Simulation summary

- monoclinic Cd2O8SSe (Pm, #6), Ag on the Cd site (site 2 of 2), substituted fraction x = 1/4: GGA-PBE substitution energy 2.89 eV
- tetragonal Ga2Nb3 (P4/mbm, #127), Hf on the Nb site (4-fold site), substituted fraction x = 1/18: GGA-PBE density of states within about 0.4 eV of the Fermi level 0.459 states/eV per atom
- WC-type tantalum nitride, Hf on the Ta site, substituted fraction x = 1/18: SevenNet-0 (machine-learned potential) substitution energy -0.96 eV
- mercury telluride, (110) slab, about 7 Å thick, with sulfur in place of the outermost tellurium: LDA ionization energy 5.83 eV